Simulation summary

ωB97M-V/SMD//B3LYP-D4 gives the third transition state in the aqueous cleavage of the In-O bond of In(OH)2(H2O)-OGa(OH)2(H2O) (a cluster model of an oxide of In, Ga, Zn or Sn, such as IGZO or ITO) by oxalic acid (3 further explicit waters, etchant at 1 mol/L, a path on which the metal first binds the new group; at this point: In-O breaks) a bond order (Wiberg) of the In–O linkage to the departing fragment of 0.11.
ωB97M-V/SMD//B3LYP-D4 predicts that the second transition state in the aqueous cleavage of the In-O bond of In(OH)2(H2O)-OZn(OH)(H2O)2 (a cluster model of an oxide of In, Ga, Zn or Sn, such as IGZO or ITO) by HCl (3 further explicit waters, etchant at 1 mol/L, its parts already together, a path on which the metal first binds the new group; at this point: In-O breaks) has a bond order (Wiberg) of the In–O linkage to the departing fragment of 0.09, an IAO atomic charge at the In centre of 1.42 e and an IAO-derived partial atomic charge on the O being displaced of -1.05 e.